Calculated properties

gaseous CoCp(C2Me2), name: (2-butyne)(cyclopentadienyl)cobalt by ωB97M-V//ωB97X-D3(BJ) → Co 3d weight in the excess-electron MO of the relaxed anion 92 %, C 2p weight in the excess-electron MO of the relaxed anion 6 %, r.m.s. radius of the attached electron's orbital in the geometry-optimised anion 1.0 Å